First-principles data

| crystal | case | functional | remark | result |
|---|---|---|---|---|
| HF adsorbed on bare TaC(100) | coverage 0.78 per nm², intact | r²SCAN+rVV10 | this method missed its lab check; at best metastable, as a reacted form is lower in r2SCAN+rVV10 | adsorption energy (negative if bound) -0.54 eV |
| acetylacetone (enol) adsorbed on bare AlN(10-10) | coverage 1.08 per nm², intact | HSE06-D3//r²SCAN+rVV10 | not checked against measurements; at best metastable, as a reacted form is lower in r2SCAN+rVV10 | adsorption energy (negative if bound) -3.45 eV |
| CF2 adsorbed on amorphous SiO2 with 4.1 F per nm² | coverage 0.69 per nm², intact | HSE06-D3//r²SCAN+rVV10 | not checked against measurements; one small patch, and a learned potential made the glass; the surface is metastable, as it has a lower form; at best metastable, as a reacted form is lower in r2SCAN+rVV10 | adsorption energy (negative if bound) -0.26 eV |
| adsorbed PH$_{3}$ on Si-terminated CoSi$_{2}$(111) | - | rev-vdW-DF2 | this method missed its lab check | adsorption energy E$_{ads}$ (negative = bound) -1.26 eV |
| CH2F2 adsorbed on β-Si3N4(0001) with 6.0 NH2 and 6.0 NH per nm² | coverage 0.67 per nm², intact | ωB97M-V//r²SCAN+rVV10 | not checked against measurements | adsorption energy (negative if bound) -0.40 eV |
| SiMe3F adsorbed on amorphous HfO2 with 6.7 OH per nm² | coverage 0.84 per nm², intact | RPBE-D3//r²SCAN+rVV10 | not checked against measurements; one small patch, and a learned potential made the glass | adsorption energy (negative if bound) -0.72 eV |
| CH3C(CH3)NCCH adsorbed on Co/Si-terminated CoSi(100) | - | rev-vdW-DF2 | this method missed its lab check | adsorption energy E$_{ads}$ (negative = bound) -2.64 eV; formation energy referenced to gas-phase CH$_{4}$, NH$_{3}$ and H$_{2}$ 5.27 eV |
| Al(CH3)2Cl adsorbed on Al-terminated θ-CuAl2(001) | - | RPBE//rev-vdW-DF2 | the same calculation in rev-vdW-DF2 missed its lab check | adsorption energy E$_{ads}$ (negative = bound) -0.57 eV; formation energy relative to Al(s), CH$_{4}$(g), HCl(g) and H$_{2}$(g) -0.32 eV |